DFT results

According to DFT-r2SCAN, Cu3Sn (I4/mmm) (on the lattice of Cu3Ge) has a mean density of states in a window of roughly ±0.2 eV centred on EF of 0.192 states/eV per atom, an average Fermi velocity of 11.30 10⁵ m/s, a Drude plasma energy ħω_p averaged over directions of 8.245 eV, an ab-plane unscreened plasma frequency of 8.282 eV, a Drude ħω_p (c-axis component) of 8.172 eV and a ρ0λ averaged over transport directions of 9.006 10⁻¹⁶ Ω m².